First-principles data

formula	symmetry	case	functional	remark	result
hexagonal Al2NP	P-6m2	at 6 GPa	PBE+D3(BJ)	-	a 3.630 angstrom; length of lattice vector c 5.182 angstrom; density 2.779 g cm⁻³; average nearest-neighbor distance 2.096 angstrom; minimum distance from P to its nearest neighbors 2.096 angstrom; distance from P to its farthest first-shell neighbor 2.096 angstrom
orthorhombic HfCoCuAl intermetallic	Pmm2	-	SCAN	-	N(E) within ~0.2 eV of E_F 0.624 states/eV per atom; average v_F 3.923 10⁵ m/s
trigonal Al2B4N5P	P3m1	at 3 GPa	rev-vdW-DF2	-	average volume per atom 10.8 Å³ per atom
Ge7Si	Pmm2	+3% biaxial strain in the (100) plane	GFN1-xTB (tight binding)	-	average volume per atom 25.0 Å³ per atom
cubic nickel silicide NiSi	Fm-3m	-	PW91	doubtful: it includes the strain energy of another functional's geometry	energy difference ΔE with respect to the Pmmn phase 446.7 meV per atom
trigonal hafnium molybdenum nitride HfMoN2	P-3m1	-	PBE	-	N(E) within ~0.2 eV of E_F 0.270 states/eV per atom; average v_F 3.883 10⁵ m/s
orthorhombic ordered Sn0.25Ge0.5Si0.25O2	Pmmm	+1.5% biaxial strain in the (001) plane	PBE	-	distance from O to its farthest first-shell neighbor 2.017 angstrom; out-of-plane strain normal to (001) -0.337 %
rhombohedral zirconium niobium carbide ZrNbC2	R-3m	-	MS2	-	N(E) within ~0.2 eV of E_F 0.305 states/eV per atom; average v_F 6.551 10⁵ m/s